{"formula": "5-layer stack of BN in Ab Ba Ac Ca Ac stacking", "case": "anion positions in capital letters, lowest atomic plane first", "xc": "rev-vdW-DF2 with spin-orbit coupling", "remark": "not checked against measurements", "mean on-site electrostatic potential of layer 2 with respect to that of layer 1 (layers labeled from the bottom) [mV]": 30.6, "mean on-site electrostatic potential of layer 3 with respect to that of layer 2 (layers labeled from the bottom) [mV]": 137.9, "mean on-site electrostatic potential of layer 4 with respect to that of layer 3 (layers labeled from the bottom) [mV]": 3.0, "mean on-site electrostatic potential of layer 5 with respect to that of layer 4 (layers labeled from the bottom) [mV]": -28.4}
{"formula": "5-layer stack of MoS2 in AbA CaC BcB CaC AcA stacking", "case": "anion positions in capital letters, lowest atomic plane first", "xc": "HSE06 on r2SCAN+rVV10 geometries", "remark": "not checked against measurements", "mean on-site electrostatic potential of layer 2 with respect to that of layer 1 (layers labeled from the bottom) [mV]": 57.1, "mean on-site electrostatic potential of layer 3 with respect to that of layer 2 (layers labeled from the bottom) [mV]": 51.2, "mean on-site electrostatic potential of layer 4 with respect to that of layer 3 (layers labeled from the bottom) [mV]": -51.4, "mean on-site electrostatic potential of layer 5 with respect to that of layer 4 (layers labeled from the bottom) [mV]": -7.5}
{"formula": "a 5-layer stack of WS2 in AbA BcB CbC BcB CbC stacking", "case": "sites lettered from the bottom, anions in capitals", "xc": "HSE06 on r2SCAN+rVV10 geometries", "remark": "not checked against measurements", "mean on-site electrostatic potential of layer 2 with respect to that of layer 1 (layers labeled from the bottom) [mV]": -42.2, "mean on-site electrostatic potential of layer 3 with respect to that of layer 2 (layers labeled from the bottom) [mV]": -0.4, "mean on-site electrostatic potential of layer 4 with respect to that of layer 3 (layers labeled from the bottom) [mV]": -0.2, "mean on-site electrostatic potential of layer 5 with respect to that of layer 4 (layers labeled from the bottom) [mV]": -6.2}
{"formula": "5-layer stack of WSe2 in AbA BcB CaC AcA CaC stacking", "case": "anion positions in capital letters, lowest atomic plane first", "xc": "HSE06 on r2SCAN+rVV10 geometries", "remark": "not checked against measurements", "mean on-site electrostatic potential of layer 2 with respect to that of layer 1 (layers labeled from the bottom) [mV]": -37.0, "mean on-site electrostatic potential of layer 3 with respect to that of layer 2 (layers labeled from the bottom) [mV]": -45.1, "mean on-site electrostatic potential of layer 4 with respect to that of layer 3 (layers labeled from the bottom) [mV]": -0.8, "mean on-site electrostatic potential of layer 5 with respect to that of layer 4 (layers labeled from the bottom) [mV]": -7.7}